First-principles data

| Formula | Symmetry | Case | Functional | Remark | Result |
|---|---|---|---|---|---|
| LaAuInGa2 | - | (100)-oriented slab, approximately 9 Å in thickness, {100}-oriented in the parent tetragonal frame, tin in place of the outermost gallium | DFT-r2SCAN | - | work function 4.08 eV |
| La2YGa6 | #166 | - | BEEF-vdW | - | density of states within about 0.4 eV of the Fermi level 0.541 states/eV per atom; energy of mixing from LaGa2 and YGa2 in the P6/mmm structure 9.982 meV/atom |
| Pt2Te3 | R-3m | S substituting for Te (site 1 of 3), 4.17% S | DFT-r2SCAN | - | density of states within about 0.4 eV of the Fermi level 0.306 states/eV per atom |
| Cs2KI3(11-20) | #164 | 5.2 Å thick film | r2SCAN+SOC | doubtful: it includes the strain energy of another functional's geometry | surface energy 0.15 J/m² |
| CuCoS2(11-20) | #166 | 14.9 Å thick film | DFT-HSE06 | - | calculated smallest direct gap 1.496 eV |
| MnPdS2(10-10) | #166 | 5.4 Å thick film | HISS | doubtful: this k-mesh is coarse for a metal | work function 5.63 eV |
| SrRhAuGa2 | #129 | - | PET-MAD-S 1.6 (machine-learned potential) | without LO-TO splitting | highest zone-center phonon 235 cm⁻¹ |
| Gd2B3C2 | Cmmm | (100) surface, 8.5 Å film | DFT-r2SCAN | - | surface energy 1.66 J/m² |
| Hf2NiAl3 | #194 | neutral Ni-site vacancy, calculated in a cell of 36 atoms | DFT-PBEsol | - | density of states within about 0.4 eV of the Fermi level 0.835 states/eV per atom |
| YCu2Ga2(100) | #129 | 6.1 Å thick film | DFT-PBEsol | - | work function 3.99 eV |
| SrPtSb(11-20) | #187 | 6.8 Å thick film | DFT-r2SCAN | - | density of states within about 0.2 eV of the Fermi level 0.737 states/eV per atom |
| W2MoS4Te2 | #8 | two-dimensional structure, 1-layer-thick film | r2SCAN+D3(BJ) | - | calculated band gap 1.50 eV |
| CsCuZrSe3 | Cmcm | S substituting for Se (6-fold site), 1 in 18 | DD-r2SCANH | - | calculated widest gap near the Fermi level 1.247 eV; calculated gap between filled and empty levels 1.247 eV |
| AuCu3 | I4/mmm | - | WC | - | density of states within about 0.4 eV of the Fermi level 0.300 states/eV per atom |
| Hf2ZrTi2S10 | #156 | Bi substituting for Ti (site 1 of 2), 1/6 substitution | DFT-PBEsol | - | calculated gap between filled and empty levels 0.000 eV |
| SrMgAgSn2(100) | #119 | 9.2 Å thick film | DFT-r2SCAN | - | surface energy 0.83 J/m² |
| La4GeSb | - | (001) film, about 9 Å thick (on the ordered crystal's own axes), with P for the outermost Sb | DFT-PBEsol | - | mean distance to the nearest neighbour 2.906 Å; height between the outermost atoms 6.436 Å; distance from a replaced site to the nearest atom of the rest of the film 2.811 Å |
| RbBe4As2P | C2/m | - | optB88-vdW | doubtful: it includes the strain energy of another functional's geometry | energy of mixing from RbBe4P3 and RbBe4As3 in the R-3m structure 12.01 meV/atom |
| Mg2Al2S2Se3 | - | neutral Al antisite on the Mg site in a sheet, 36-atom supercell, elemental reference states | DFT-r2SCAN | - | formation energy 2.33 eV |
| Cd4HgSeTe4 | #82 | - | DFT-r2SCAN | - | volume 33.9 Å³ per atom |
| InGa3Al2As6 | #6 | neutral Ga-site vacancy (site 2 of 3), calculated in a cell of 48 atoms | DFT-r2SCAN | - | mean outward shift of the defect site's first shell of neighbours -0.140 Å; largest shift of a host atom 0.223 Å |
| Ti2RuPt5 | #55 | - | optB88-vdW | - | density of states within about 0.4 eV of the Fermi level 0.539 states/eV per atom |
| Ti3Ru4Zn | #166 | - | DFT-PBEsol | without LO-TO splitting | highest zone-center phonon 288 cm⁻¹ |
| PtCu2Al(100) | #119 | 5.6 Å thick film | DFT-PBEsol | doubtful | density of states within about 0.2 eV of the Fermi level 0.320 states/eV per atom |
| gallium monosulfide | #58 | neutral Ga-site vacancy, sulfur-rich, 64 atoms/cell | DFT-r2SCAN | - | formation energy 1.82 eV |
| RhCu4Al5 | - | (110)-oriented slab, t_film ≈ 9 Å, surface ∥ parent {310}_cubic, outermost Cu → Ag | AM05 | - | work function 3.92 eV |
| TiSnSi2O8 | Pmmm | - | DFT (LDA) | doubtful: it includes the strain energy of another functional's geometry | energy of mixing from TiSiO4 and SnSiO4 in the Pmmm structure 13.23 meV/atom |
| Cs2Te3(100) | #71 | 6.6 Å thick film | LAK | - | work function 3.76 eV |
| Cs2NaLi2Br5 | #12 | - | WC | - | calculated band gap 4.31 eV |
| Hf6CuGa2 | #189 | Ge substituting for Ga, 1/6 substitution | r2SCAN+SOC | - | density of states within about 0.4 eV of the Fermi level 0.819 states/eV per atom |
| Sc2Se3 | R-3m | sheet, 2 layers | sX-LDA | - | ionization energy 7.09 eV |
| Hf3MoC2Si2 | #156 | neutral Si-site vacancy (next to 3 Hf and 3 Mo), calculated in a cell of 32 atoms | DFT-r2SCAN | - | density of states within about 0.4 eV of the Fermi level 0.348 states/eV per atom |